DFT results

r2SCAN meta-GGA run on FeNi14Zn (space group Amm2, No. 38) finished: electronic DOS at the Fermi energy = 1.05 per eV per atom
r2SCAN meta-GGA run on K4Cu3PdF12 (space group Im-3m) finished: calculated E_CBM − E_VBM in the gapped spin channel = 1.32 eV
r²SCAN+rVV10 run on Ca2MgSnCl8 (space group P2/m, No. 10) finished: Mg NQCC (absolute value) = 2.12 MHz, highest ν_NQR(Mg) = 0.612 MHz, principal component of the electric field gradient at the tin site = 3.78 ×10²¹ V/m², η_Q(Sn) = 0.26
r2SCAN meta-GGA run on MgTi2Co2Ir2Al (space group P-4m2) finished: plasma frequency = 3.63 eV, √⟨v_F²⟩ = 4.99 ×10⁵ m/s, ρλ = 19.5 ×10⁻¹⁶ Ω m², lowest free-carrier plasma energy = 3.62 eV, highest plasma frequency ω_p in any direction = 3.66 eV, ρ × λ (best axis) = 19.4 ×10⁻¹⁶ Ω m²
r2SCAN meta-GGA run on Sr4AgGa3 (space group Pmm2, No. 25) finished: Sr-4d N(E_F) per eV per Sr atom = 0.67, Ag-4d N(E_F) per eV per Ag atom = 0.064, Ga-4s N(E_F) per eV per Ga atom = 0.020, Ga-4p N(E_F) per eV per Ga atom = 1.06
r2SCAN meta-GGA run on CuAu2PS4 (space group P1, No. 1) finished: stiffness matrix element C44 = 27.2 GPa, stiffness matrix element C55 = 24.4 GPa, stiffness matrix element C66 = 18.0 GPa, stiffness matrix element C14 = 2.2 GPa, stiffness matrix element C15 = 4.4 GPa, stiffness matrix element C16 = 7.5 GPa
r²SCAN+rVV10 run on RbAgSrI4 (space group P2_1/m, No. 11) finished: principal component of the electric field gradient at the rubidium site = -2.22 ×10²¹ V/m², η_Q(Rb) = 0.40, Rb NQCC (absolute value) = 7.18 MHz, highest ν_NQR(Rb) = 3.69 MHz, principal component of the electric field gradient at the silver site = -1.81 ×10²¹ V/m², η_Q(Ag) = 0.83
r2SCAN meta-GGA run on Hf2NbGe (space group P4/mmm, No. 123) finished: Nb NQCC (absolute value) = 72.4 MHz, highest ν_NQR(Nb) = 12.1 MHz, principal component of the electric field gradient at the germanium site = 1.14 ×10²¹ V/m², η_Q(Ge) = 0.00, Ge NQCC (absolute value) = 5.39 MHz, highest ν_NQR(Ge) = 0.899 MHz